Computed values

Within DFT (r2SCAN), K3Ba2AmO6 (C2/m) is found to have an electrons per atom (filled shells, Am 5f) of 5.8, a band centre from the valence band top (filled shells, Am 5f) of -1.19 eV, an electrons per atom (filled shells, O 2p) of 5.1 and a band centre from the valence band top (filled shells, O 2p) of -1.94 eV. La₉Sb₅O₅ (P4/n) was studied in r²SCAN+rVV10, where its electrons per atom (filled shells, Sb 5p) equals 3.8, its band centre from the Fermi level (filled shells, Sb 5p) equals -2.43 eV, its electrons per atom (filled shells, O 2p) equals 4.7 and its band centre from the Fermi level (filled shells, O 2p) equals -5.31 eV. Within DFT (r2SCAN), Y₂Pt₃InSi₄ (P4̄m2) is found to have an electrons per atom (filled shells, Y 4d) of 2.2, a band centre from the Fermi level (filled shells, Y 4d) of -3.01 eV, an electrons per atom (filled shells, Pt 5d) of 8.9, a band centre from the Fermi level (filled shells, Pt 5d) of -4.69 eV, an electrons per atom (filled shells, In 5s) of 0.9 and a band centre from the Fermi level (filled shells, In 5s) of -7.81 eV. C14H15N3 (P-1) was studied in r²SCAN+rVV10, where its electrons per atom (filled shells, C 2p) equals 2.8, its band centre from the valence band top (filled shells, C 2p) equals -5.63 eV, its electrons per atom (filled shells, H 1s) equals 0.7, its band centre from the valence band top (filled shells, H 1s) equals -5.98 eV, its electrons per atom (filled shells, N 2p) equals 3.5 and its band centre from the valence band top (filled shells, N 2p) equals -4.59 eV.